{"compound": "Cu2Pd2O3", "space_group": "I41/amd", "method": "r2SCAN+U", "shear modulus [GPa]": 23, "Young's modulus [GPa]": 65}
{"compound": "ordered Ga0.5Al1.5Te3", "space_group": "P1", "method": "r2SCAN+rVV10", "shear modulus [GPa]": 18, "Young's modulus [GPa]": 46}
{"compound": "sulvanite-type Cu3VSe4", "method": "r2SCAN+rVV10", "shear modulus [GPa]": 25, "Young's modulus [GPa]": 62}
{"compound": "Tl4GaSi3Te9", "space_group": "R-3m", "method": "r2SCAN+rVV10", "shear modulus [GPa]": 5, "Young's modulus [GPa]": 15}
{"compound": "CoGa(BO3)2", "space_group": "R-3", "method": "r2SCAN+U", "shear modulus [GPa]": 136, "Young's modulus [GPa]": 339}
{"compound": "Cu5Sc3Se7", "space_group": "P3", "method": "r2SCAN+rVV10", "shear modulus [GPa]": 33, "Young's modulus [GPa]": 88}
{"compound": "Po3Se4", "space_group": "P-1", "method": "r2SCAN+rVV10", "shear modulus [GPa]": 16, "Young's modulus [GPa]": 41}
{"compound": "CuGaSi2N4", "space_group": "Pc", "method": "r2SCAN+rVV10", "shear modulus [GPa]": 124, "Young's modulus [GPa]": 314}